Calculated properties

We ran DFT (r2SCAN) on orthorhombic Cs2MgSn (Cmcm) and found that its cell volume per atom is 48.1 Å³ per atom.
We ran r2SCAN+rVV10 on c-BN(110) covered by PrHg(110) (remark: this method failed a lab check: work of separation) and found that its work per unit area to separate the interface into two free surfaces is 1.19 J m⁻².
We ran r2SCAN+rVV10 on monolayer HfS2 on NbN(100) and found that its unrelaxed W_sep is 1.63 J m⁻², its height of the monolayer above the substrate surface is 2.59 Å, its work function Φ of the contact is 3.14 eV and its vacuum level shift on adding the 2D layer is 1.85 eV.
We ran r2SCAN+rVV10 on bilayer IrTe2 and found that its layer-breathing force constant per unit area (Kz) is 117 GPa/nm, its interlayer shear force constant per unit area is 45.4 GPa/nm and its interlayer gap d_gap (nucleus to nucleus) is 2.68 Å.
We ran r2SCAN+rVV10 on molybdenum diselenide (0001) covered by titanium diselenide (0001) and found that its minimum interfacial distance is 3.47 Å and its dipole-induced potential shift at the interface is 0.241 eV.
When rhombohedral Ti8C5 (R-3m) is calculated with DFT (r2SCAN), the mass of Ni taken up in step 1 relative to initial sample mass is 5.3 %.
When the InGaN (25% In)/AlGaN (37.5% Al) heterojunction on ZnO(0001) is calculated with HSE06 + SOC, the conduction band offset of Al0.375Ga0.625N with respect to In0.25Ga0.75N is 0.992 eV, the calculated bandgap of In0.25Ga0.75N is 2.29 eV and the calculated bandgap of Al0.375Ga0.625N is 3.63 eV.
We ran HSE06 + SOC on Al0.125Ga0.875N/In0.1875Al0.8125N on GaN(0001) and found that its conduction band offset of In0.1875Al0.8125N with respect to Al0.125Ga0.875N is 0.158 eV and its calculated bandgap of Al0.125Ga0.875N is 3.47 eV.
We ran r2SCAN+rVV10 on calcium selenide (100) covered by hexagonal carbon(0001) and found that its minimum interfacial distance is 3.70 Å and its dipole-induced potential shift at the interface is -0.253 eV.
We ran r2SCAN+rVV10 on CsAgO(101) covered by iron diarsenide (001), lattice match 2 and found that its work per unit area to separate the interface into two free surfaces is 1.02 J m⁻², its minimum interfacial distance is 1.72 Å and its dipole-induced potential shift at the interface is 2.89 eV.
When the lead(111)–lead tungstate (101) interface is calculated with r2SCAN+rVV10 with HSE06 band edges, the electron barrier height is 1.78 eV.
We ran r2SCAN+rVV10 on Pm-3m MgAg(100) on I4/mmm MoSi2(001) and found that its work per unit area to separate the interface into two free surfaces is 2.77 J m⁻², its minimum interfacial distance is 2.84 Å and its work function difference (MgAg minus MoSi2) is -1.06 eV.